Calculated properties

| Formula | Symmetry | Case | Functional | Remark | Result |
|---|---|---|---|---|---|
| monoclinic HfO2 | P2_1/c, monoclinic | calcium atom occupying a hafnium lattice site paired with a tin atom occupying a hafnium lattice site, charge -1, spin 1/2, about C1 symmetry, nucleus: Hf with 7 O at 2.04 to 2.21 Å, 3.14 Å from the atom with the most spin | PBEsol on HSE06 geometries | this charge is never the stable one | net spin on the atom (in its Voronoi cell) -0.004 electrons |
| 4H-SiC | P63mc | Si on C's site next to Ti on Si's site, 4H polytype, charge +3, spin 1/2, on the quasi-cubic site of C and the quasi-cubic site of Si, about Cs symmetry, nucleus: Si with 4 C at 1.81 to 1.93 Å, 1 Ti at 2.29 Å and 3 Si at 2.41 to 2.45 Å, part of the defect, 2.29 Å from the atom with the most spin | HSE06 hybrid DFT | the ground state is unsure | net spin on the atom (in its Voronoi cell) 0.003 electrons; net p spin on the atom (in its PAW sphere) -0.001 electrons; net d spin on the atom (in its PAW sphere) 0.001 electrons |
| Si-I | - | copper interstitial, charge 0, spin 1/2, about Td symmetry, nucleus: Si with 4 Si at 2.36 to 2.39 Å and 1 Cu at 2.71 Å, 2.71 Å from the atom with the most spin, mean of 6 alike | PBEsol on HSE06 geometries | probably depends on the cell's size | net spin on the atom (in its Voronoi cell) 0.011 electrons |
| monoclinic ZrO2 | - | molybdenum atom occupying a zirconium lattice site, charge +1, spin 1/2, about C1 symmetry, nucleus: Zr with 7 O at 2.05 to 2.27 Å, 3.43 Å from the atom with the most spin | HSE06 hybrid DFT | - | net spin on the atom (in its Voronoi cell) 0.006 electrons; net s spin on the atom (in its PAW sphere) 0.003 electrons; net p spin on the atom (in its PAW sphere) 0.001 electrons; net d spin on the atom (in its PAW sphere) 0.003 electrons |
| A-type La2O3 | - | aluminum atom occupying a lanthanum lattice site paired with an oxygen-site vacancy, charge +1, spin 1/2, on the O site with 6 La at a mean 2.73 Å, about Cs symmetry, nucleus: La with 6 O at 2.32 to 2.70 Å, 4.15 Å from the atom with the most spin, mean of 2 alike | r2SCAN on HSE06 geometries | - | net spin on the atom (in its Voronoi cell) 0.105 electrons |
| beta-Si3N4 | - | rhodium interstitial, charge +2, spin 1/2, about Ci symmetry, nucleus: Si with 4 N at 1.70 to 1.78 Å, 2.84 Å from the atom with the most spin, mean of 2 alike | r2SCAN on HSE06 geometries | - | net spin on the atom (in its Voronoi cell) -0.001 electrons |